diffusion of Zn within the plane of the Σ3 (111)/[1-10] symmetric tilt GB of FCC Rh was studied in r2SCAN (remark: this method missed its lab check), where its ΔE_sub of Zn relative to the most stable Zn state there equals 0.00 eV and its substitutional zinc–rhodium vacancy pair energy relative to the most stable zinc state there equals 1.56 eV.

Zn diffusion along the Σ5 (210)[001] symmetric tilt grain boundary in fcc Ir was studied in r2SCAN (remark: this method missed its lab check), where its ΔE_sub of Zn relative to the most stable Zn state there equals 0.00 eV, its substitutional zinc–iridium vacancy pair energy relative to the most stable zinc state there equals 1.06 eV and its relative energy of the Zn interstitial or interstitialcy, referenced to the most stable Zn state there equals 0.82 eV.

Zn diffusion along the (10-11)[1-210] symmetric tilt grain boundary in hcp Ru was studied in PBEsol (remark: the same calculation in r2SCAN missed its lab check), where its ΔE_sub of Zn relative to the most stable Zn state there equals 0.00 eV and its substitutional zinc–ruthenium vacancy pair energy relative to the most stable zinc state there equals 2.08 eV.

Zn diffusion along the coincidence interface of Cu(001) with TiN(001) (13:9 coincidence cell, rotation angle 33.7°, TiN strained by 1.5% and 1.5%) was studied in RPBE (remark: the same calculation in r2SCAN missed its lab check; an idealized interface), where its ΔE_sub of Zn relative to the most stable Zn state there equals 0.00 eV, its substitutional zinc–copper vacancy pair energy relative to the most stable zinc state there equals 0.30 eV and its relative energy of the Zn interstitial or interstitialcy, referenced to the most stable Zn state there equals 0.30 eV.

Zn diffusion in bulk Mo was studied in r2SCAN (remark: this method missed its lab check), where its ΔE_sub of Zn relative to the most stable Zn state there equals 0.00 eV and its substitutional zinc–molybdenum vacancy pair energy relative to the most stable zinc state there equals 2.88 eV.

Within RPBE, Zn diffusion along the coincidence interface between Cu (111) and Ti (0001) (4:3 coincidence cell, rotation angle 30°, Ti strained by -0.6% and -0.6%) (remark: the same calculation in r2SCAN missed its lab check; an idealized interface) is found to have a ΔE_sub of Zn relative to the most stable Zn state there of 0.00 eV, a substitutional zinc–copper vacancy pair energy relative to the most stable zinc state there of 0.68 eV and a relative energy of the Zn interstitial or interstitialcy, referenced to the most stable Zn state there of 0.87 eV.